Simulation summary

PTeAsSe2, two-dimensional crystal, in-plane uniaxial ε = +1.5%, ⊥ shortest lattice translation by DFT-PBE (remark: doubtful: the gap is so narrow that the bands may be crossed or inverted) → calculated E_g 0.02 eV